r2SCAN+rVV10 run on Fm-3m Au(100) on Pnma Sn2S3(001) finished: smallest cross-interface atomic separation = 2.39 Å, interfacial dipole = 0.356 eV